Simulation summary

SrMg2Au2 [#139]; r²SCAN; Drude plasma frequency: 5.49 eV; root mean square (RMS) electron velocity on the Fermi surface: 7.28 ×10⁵ m/s; interconnect figure of merit ρλ: 13.5 ×10⁻¹⁶ Ω m²; min. plasma freq.: 5.30 eV; largest intraband plasma frequency: 5.58 eV; resistivity–mean free path product along the best axis: 12.4 ×10⁻¹⁶ Ω m²